{"compound": "Nb2GaB", "space_group": "P63/mmc, No. 194", "method": "r2SCAN meta-GGA", "mean interband ε″ (800–2500 nm)": 28}
{"compound": "Ce8Gd2O19", "space_group": "P-4m2", "method": "r2SCAN meta-GGA", "mean Ce Bader volume [Å³]": 15.0, "mean Gd Bader volume [Å³]": 16.3, "mean O Bader volume [Å³]": 13.2}